First-principles data

1. the (010) surface of polar orthorhombic (Pmn21) HfO2, with water at a chemical potential of -1.5 eV from a free molecule's energy at 0 K, lowest termination found: r2SCAN+rVV10 (remark: not checked against measurements) surface energy 1.28 J/m², water coverage 0 H2O per nm²